Calculated properties

Within r²SCAN, SrRh2Se4 [R-3m] is found to have a D_calc of 6.39 g/cc, a decomposition energy (negative if stable) of 206 meV per atom and a cohesive energy (E_coh) of 4.09 eV per atom.
Within r2SCAN+rVV10, YbYI5 [P21/c] is found to have a D_calc of 5.27 g/cc, a decomposition energy (negative if stable) of 64 meV per atom and a cohesive energy (E_coh) of 3.59 eV per atom.
Within r2SCAN+rVV10, Sn2VO4F [P21/c] is found to have a D_calc of 5.80 g/cc and a decomposition energy (negative if stable) of 43 meV per atom.
layered Li2MnO3 [C2/m] was studied in r2SCAN+U, where its D_calc equals 3.93 g/cc. In experiments on it, the density is 3.9 g/cm³ (monoclinic).
Mn2TiWO6 [P21/c] was studied in r2SCAN+U, where its D_calc equals 6.73 g/cc and its decomposition energy (negative if stable) equals 82 meV per atom.
Within r²SCAN, P3O7 [Pnma] is found to have a D_calc of 2.72 g/cc, a decomposition energy (negative if stable) of 25 meV per atom and a cohesive energy (E_coh) of 5.05 eV per atom.
FePb2Sb [C2/m] was studied in r2SCAN+rVV10, where its D_calc equals 9.07 g/cc, its decomposition energy (negative if stable) equals 61 meV per atom, its cohesive energy (E_coh) equals 3.45 eV per atom and its total DOS at the Fermi energy equals 0.42 per eV per atom.
Within r²SCAN, Ge2Si [P-3m1] is found to have a D_calc of 4.39 g/cc, a decomposition energy (negative if stable) of 12 meV per atom and a cohesive energy (E_coh) of 4.13 eV per atom.
WCuSi2 [C2/m] was studied in r²SCAN, where its D_calc equals 9.74 g/cc, its decomposition energy (negative if stable) equals 29 meV per atom, its cohesive energy (E_coh) equals 5.50 eV per atom and its total DOS at the Fermi energy equals 0.17 per eV per atom.
Within r²SCAN, magnesium polonide (MgPo) [P63mc] is found to have a D_calc of 5.25 g/cc, a decomposition energy (negative if stable) of -402 meV per atom and a cohesive energy (E_coh) of 2.72 eV per atom. As measured, MgPo (NiAs type, P63/mmc) has a density of 6.7 g/cm³ (calculated from lattice parameters).
Within r2SCAN+rVV10, PtOF2 [P21212] is found to have a D_calc of 8.96 g/cc, a decomposition energy (negative if stable) of 58 meV per atom and a cohesive energy (E_coh) of 3.79 eV per atom.
Ni4Pd4Ag [I4/mmm] was studied in r²SCAN, where its D_calc equals 10.66 g/cc, its decomposition energy (negative if stable) equals 32 meV per atom, its cohesive energy (E_coh) equals 4.20 eV per atom and its total DOS at the Fermi energy equals 0.58 per eV per atom.
AgTaSb2Te6 [P-1] was studied in r2SCAN+rVV10, where its D_calc equals 7.25 g/cc, its decomposition energy (negative if stable) equals 47 meV per atom, its cohesive energy (E_coh) equals 3.38 eV per atom and its total DOS at the Fermi energy equals 0.54 per eV per atom.
ScPtGe2As5 [P4/nmm] was studied in r2SCAN+rVV10, where its D_calc equals 7.16 g/cc, its decomposition energy (negative if stable) equals 222 meV per atom, its cohesive energy (E_coh) equals 4.11 eV per atom and its total DOS at the Fermi energy equals 0.34 per eV per atom.
nickel(I) fluoride (NiF) [P42/mmc] was studied in r2SCAN+U, where its D_calc equals 5.23 g/cc.
Within r²SCAN, dimagnesium silicate (Mg2SiO4) [P4/nmm] is found to have a D_calc of 2.73 g/cc, a decomposition energy (negative if stable) of 279 meV per atom and a cohesive energy (E_coh) of 5.58 eV per atom. When Mg2SiO4 (forsterite, Pnma) is measured, the density is 3.22 g/cm³ (specific gravity).
Within r²SCAN, CoAl2Si [P21/c] is found to have a D_calc of 4.37 g/cc, a decomposition energy (negative if stable) of 52 meV per atom, a cohesive energy (E_coh) of 4.45 eV per atom and a total DOS at the Fermi energy of 0.27 per eV per atom.
ZrMn2Ru3 [P-3m1] was studied in r²SCAN, where its D_calc equals 9.29 g/cc, its decomposition energy (negative if stable) equals 204 meV per atom, its cohesive energy (E_coh) equals 5.29 eV per atom and its total DOS at the Fermi energy equals 1.02 per eV per atom.
Within r²SCAN, Ba2CuInS4 [P21/c] is found to have a D_calc of 4.66 g/cc, a decomposition energy (negative if stable) of 17 meV per atom and a cohesive energy (E_coh) of 4.31 eV per atom.
Within LAK, Rb3Al3Si20 [Pm-3n] is found to have a D_calc of 2.59 g/cc and a decomposition energy (negative if stable) of -13 meV per atom.
Within r²SCAN, Sc2Ir5SnB2 [P4/mbm] is found to have a D_calc of 14.05 g/cc, a decomposition energy (negative if stable) of -17 meV per atom, a cohesive energy (E_coh) of 6.74 eV per atom and a total DOS at the Fermi energy of 0.21 per eV per atom.
UReO6 [P212121] was studied in r2SCAN+rVV10, where its D_calc equals 6.89 g/cc, its decomposition energy (negative if stable) equals 46 meV per atom and its cohesive energy (E_coh) equals 6.35 eV per atom.
AuNbSbTe4 [Cmcm] was studied in r2SCAN+rVV10, where its D_calc equals 7.43 g/cc, its decomposition energy (negative if stable) equals 85 meV per atom, its cohesive energy (E_coh) equals 3.56 eV per atom and its total DOS at the Fermi energy equals 0.39 per eV per atom.
MgTi4Fe2 [I4/mmm] was studied in r²SCAN, where its D_calc equals 4.88 g/cc, its decomposition energy (negative if stable) equals 204 meV per atom, its cohesive energy (E_coh) equals 4.18 eV per atom and its total DOS at the Fermi energy equals 0.91 per eV per atom.